Calculated properties

a 4-atom Ti cluster on Cu(100), lowest heaped or upright form; r2SCAN+rVV10; minimum Ti–Ti distance within the cluster 2.55 angstrom; d<sub>min</sub> to surface Cu 2.50 angstrom; Q<sub>Bader</sub> of the cluster 2.15 e; Hirshfeld net spin population N↑ − N↓ of the cluster 4.7 μ_B; E<sub>adh</sub> (vs. isolated cluster at its as-adsorbed geometry, positive if bound) 8.55 eV
wurtzite AlN [P63mc], Cl on N's site, charge +1, spin 1/2, about Cs symmetry, nucleus: Al with 4 N at 1.90 to 1.93 Å and 1 Al at 2.59 Å, 2.59 Å from the atom with the most spin, mean of 2 alike; PBEsol on HSE06 geometries; aluminum-27 nuclear quadrupole coupling eQV_zz/h 2.53 MHz; local spin population from Voronoi analysis 0.092 electrons
*Mo(NH<sub>2</sub>)Cl → *Mo(HCl)(NH) on β-Mo<sub>2</sub>N(001) (Mo/N termination); harmonic transition-state theory on rev-vdW-DF2 (remark: this method missed its lab check on barriers); base-10 logarithm of the reverse reaction rate constant in s⁻¹ at 300 °C 12.0
alpha-quartz silica, complex formed by a Sn-for-Si substitution and a C-for-Si substitution, charge 0, atom: Sn with 4 O at 1.92 to 1.95 Å, part of the defect; PBEsol ΔSCF on r2SCAN geometries (remark: such values missed their lab check, which had only other elements); Sn 3d binding energy minus that of tin substituting for silicon in charge state 0 0.13 eV
CH<sub>2</sub>CHCHC/IrAl(110) with mixed Al/Ir termination; rev-vdW-DF2; shortest C–Ir bond length between adsorbate and surface 2.04 angstrom; shortest C–Al bond length between adsorbate and surface 2.08 angstrom; longest C-C bond length in the adsorbate 1.50 angstrom; maximum C-H bond length within the adsorbate 1.10 angstrom
bare Au(111), reaction MoCl5 → MoCl4* + Cl* (dissociative adsorption), 1.16 nm² cell; rev-vdW-DF2//r2SCAN+rVV10 (remark: r2SCAN+rVV10 missed its lab check on barriers); E<sub>a</sub> (relative to the adsorbed state) 0.39 eV; TS energy vs. separated reactants -0.69 eV; reverse reaction barrier 0.08 eV; overall activation energy, largest rise from any state to a later one 0.39 eV
gas-phase reaction Te(SiMe3)2 + NH3 → Te(SiMe3)(NH2) + SiHMe3; ωB97M(2)//PBE0-D3(BJ) (remark: not checked against measurements; the barrier from the reactants' complex may be much higher); single-step enthalpy barrier at 298 K from separated reactants 320.9 kJ mol⁻¹
reactant complex (RC) for the abstraction WOF<sub>4</sub>(g) + CH<sub>3</sub>(g) → WOF<sub>3</sub>(g) + CH<sub>3</sub>F(g), doublet; ωB97X-D3(BJ); tungsten–fluorine distance for the bond that the reaction cleaves 1.86 angstrom; Mayer bond order of the W–F bond broken in the reaction 1.01; r_C–F (bond formed during the reaction) 2.99 angstrom; Mayer bond index of the C-F bond that the reaction creates 0.00
TiN(001)/monoclinic HfO<sub>2</sub>(010)/TiN(001) capacitor, Hf atom (bonded to 6 O at 2.02 to 2.22 Å and 1 N at 2.59 Å; bonded to the added O; 2.6 Å into the monoclinic HfO2(010) from the electrode's outer plane) at interstitial O (2.1 Å into the monoclinic HfO2(010) from the electrode's outer plane) in a stack; r2SCAN ΔSCF (remark: atoms' shifts narrowly missed their lab check; one small model of the interface; the stack has a lower, rebuilt form; includes a wider rearrangement of the stack; atoms move off their sites; without the defect, a final state screened by an electron from the metal, up to 1 eV under the poorly screened one; a final state screened by an electron from the metal, up to 1 eV under the poorly screened one; the frozen core made Hf's shifts 21% too large in test molecules); Hf 4f chemical shift relative to the same atom in the absence of the defect 0.14 eV
wurtzite Al0.67Sc0.33N with Mg on 4.17% of the cation sites and Si on 4.17% of the cation sites, stress-free, one quasi-random Al28Sc16Si2Mg2N48 cell; DFT (PBEsol) (remark: not checked against measurements); a-axis lattice constant 3.269 angstrom; cell parameter c 4.990 angstrom
Sc–O bond cleavage in Sc(OH)<sub>2</sub>(H<sub>2</sub>O)-OSc(OH)<sub>2</sub>(H<sub>2</sub>O) (a cluster model of Sc<sub>2</sub>O<sub>3</sub>) by HF<sub>2</sub>⁻ in aqueous solution, 3 further explicit waters, etchant at 1 mol/L, a path on which the metal first binds the new group; ωB97M-V/C-PCM//B3LYP-D4 (remark: this method missed its lab check; the metal has fewer neighbors than in many solids, so may react far more easily than its film; the metal may hold too few waters; ωB97M-V's barriers on metals are below measured ones; forms with a further bridge, which can be much lower, were left out); free energy of activation ΔG<sub>act</sub> (25 °C, max. rise from reactants or any prior minimum) 66.2 kJ mol⁻¹; log10(k<sub>Eyring</sub>/s⁻¹) per bond at 25 °C with 1 mol/L etchant 1.2
Cu in place of one Si atom 2.6 Å below the Si-terminated MnP-type RhSi(011) surface, axes b < a < c; rev-vdW-DF2; Δz of Cu from the topmost clean-surface atoms (positive outward) -2.51 angstrom; Cu off-centering distance 0.09 angstrom; distance between Cu and the closest Rh atom 2.50 angstrom; distance between Cu and the closest Si atom 2.54 angstrom; Bader effective charge of Cu 0.09 e; maximum host-atom displacement 0.24 angstrom